Simulation summary

Calculations on interstitial Na in rhombohedral Bi2Se3 [R-3m] with DD-RSH-CAM yield a Na–Se nearest-neighbour bond length for charge +1 of 2.84 Å.